r2SCAN meta-GGA gives YMgRh2 (P4/mmm) a Mg–Rh nearest-neighbor distance of 2.76 Å and an Y–Rh nearest-neighbor distance of 2.89 Å.
r2SCAN meta-GGA predicts that Pd5Ag4Au (P4/mmm) has an Ag–Ag nearest-neighbor distance of 2.82 Å, an Au–Au nearest-neighbor distance of 2.82 Å and a Pd–Pd nearest-neighbor distance of 2.82 Å.
r2SCAN meta-GGA gives Mg2Rh5B2Sb (P4/mbm) a Rh–B nearest-neighbor distance of 2.16 Å, a Rh–Sb nearest-neighbor distance of 2.67 Å and a Mg–B nearest-neighbor distance of 2.73 Å.
r2SCAN meta-GGA predicts that Pd6PtAg5 (Immm) has a Pd–Pt nearest-neighbor distance of 2.77 Å, an Ag–Ag nearest-neighbor distance of 2.80 Å and a Pd–Ag nearest-neighbor distance of 2.80 Å.
r2SCAN meta-GGA gives Fe4NiIr (P21/m) a Fe–Ni nearest-neighbor distance of 2.43 Å, a Fe–Fe nearest-neighbor distance of 2.46 Å and a Ni–Ir nearest-neighbor distance of 2.49 Å.
r2SCAN meta-GGA predicts that AgInO(SeO4) (C2/c) has a Se–O nearest-neighbor distance of 1.65 Å, an In–O nearest-neighbor distance of 1.99 Å and an Ag–O nearest-neighbor distance of 2.23 Å.
r2SCAN meta-GGA predicts that CaSnSi4O10 (P4/ncc) has a Si–O nearest-neighbor distance of 1.60 Å, a Sn–O nearest-neighbor distance of 2.24 Å and a Ca–O nearest-neighbor distance of 2.36 Å.
r2SCAN meta-GGA gives NdCoSb3 (Pbcm) a Co–Sb nearest-neighbor distance of 2.56 Å, a Sb–Sb nearest-neighbor distance of 3.01 Å and a Nd–Sb nearest-neighbor distance of 3.22 Å.
r2SCAN meta-GGA gives RbTl(SH)2 (I4/m) a H–S nearest-neighbor distance of 1.35 Å, a Tl–S nearest-neighbor distance of 3.18 Å and a Rb–S nearest-neighbor distance of 3.39 Å.
r2SCAN meta-GGA gives BaMg2Zn2 (C2/m) a Zn–Zn nearest-neighbor distance of 2.60 Å, a Mg–Zn nearest-neighbor distance of 2.77 Å and a Ba–Zn nearest-neighbor distance of 3.39 Å.
r2SCAN meta-GGA gives LaPd4Ga8 (I4/mmm) a Pd–Ga nearest-neighbor distance of 2.62 Å, a Ga–Ga nearest-neighbor distance of 2.63 Å and a La–Ga nearest-neighbor distance of 3.12 Å.
r2SCAN meta-GGA gives Ba3Al2SnSi (Imm2) an Al–Al nearest-neighbor distance of 2.57 Å, an Al–Si nearest-neighbor distance of 2.60 Å, an Al–Sn nearest-neighbor distance of 2.72 Å, a Ba–Al nearest-neighbor distance of 3.49 Å and a Ba–Sn nearest-neighbor distance of 3.59 Å.